When V₄Mo₂N₇ in P6₃mc, hexagonal is calculated with r²SCAN, the shear modulus is 243 GPa and the Young's modulus is 587 GPa.
When a neutral Mg vacancy in MgIrSi in Pnma is calculated with r²SCAN, the change of the net moment by a vacancy is 0.00 μB.
When Zn₇Ge(SH)₈Cl₈ in P1, triclinic is calculated with r²SCAN, the density is 2.63 g/cm³, the energy above competing phases is 15 meV/atom and the cohesive energy is 2.86 eV/atom.
We ran r²SCAN on the (001) surface of Ba6Ca2HgSe3O18 in Immm and found that its surface energy is 0.9 J/m2.
We ran r²SCAN on the (110) surface of Na3CuCdMo3O12 in Ia-3 and found that its surface energy is 0.5 J/m2.
When ordered Cs₀.₅K₁.₅SnCl₄ in P1, triclinic is calculated with r²SCAN, the bulk modulus is 13 GPa.
When InAlO₃ in C2/m, monoclinic is calculated with r²SCAN, the mean surface energy of the equilibrium shape is 0.97 J/m², the share of the equilibrium shape on its main form of face is 48 %, the flatness of the equilibrium shape is 2.13, the elongation of the equilibrium shape is 1.16, the sphericity of the equilibrium shape is 0.79 and the formation energy of a 5 nm particle is -2.436 eV per atom.
When BaPdSi in P6̄m2, hexagonal is calculated with r2SCAN+rVV10, the largest atomic moment is 0.08 μB, the magnetisation is 0.06 T and the size of the spin polarisation at Fermi level is 7 %.
When Re₂O₇ (100) in P2₁/m, monoclinic is calculated with r²SCAN (remark: perhaps lowered by a distortion), the surface energy is 0.1 J/m2.
When Ca₂Ce₄HfN₈ in I4/mmm, tetragonal is calculated with r²SCAN, the density is 6.54 g/cm³ and the cohesive energy is 5.80 eV/atom.
We ran r²SCAN on Mg₄Co₇P₆ in Im3̄m, cubic and found that its formation energy is -0.5 eV/atom.
We ran r²SCAN on MnRu₃Ga₄ in R3̄m, rhombohedral and found that its largest atomic moment is 3.49 μB, its magnetisation is 0.35 T, its size of the spin polarisation at Fermi level is 0.00 % and its lead of parallel spins over the best other order is 17 meV per magnetic atom.